Simulation summary

We ran revTPSS on AlGaIn2N4 in Pm and found that its computed E_gap is 0.8 eV.
When SrBaP4O12 in P2/m (+0.75% shear strain between [100] and [010]) is calculated with HSE06@PBE, the computed E_gap is 7.0 eV.